Computed values

Q: What does DD-PBE0 on HSE06 geometries give for N_O–Na_Zn in zinc monoxide (ZnO) (charge -1, spin 1/2, about C3v symmetry, nucleus: Na with 3 O at 2.16 to 2.17 Å and 1 N at 2.30 Å, part of the defect, 2.3 Å from the atom with the most spin) (remark: the isotropic part lacks core polarization)?
A: The isotropic ²³Na HFCC is 38.3 MHz and the ²³Na dipolar hyperfine coupling T (A∥ = a_iso + 2T) is 9.04 MHz.

Task: estimate the r2SCAN on HSE06 geometries result for Hf_Si–Na_i in alpha-quartz silicon(IV) oxide (P3221, #154) (charge 0, spin 1/2, about C1 symmetry, nucleus: Na with 6 O at 2.12 to 2.47 Å, part of the defect, 3.2 Å from the atom with the most spin) (remark: this charge is never the stable one; the isotropic part lacks core polarization).
Answer: isotropic ²³Na HFCC 18.0 MHz and ²³Na dipolar hyperfine coupling T (A∥ = a_iso + 2T) 0.49 MHz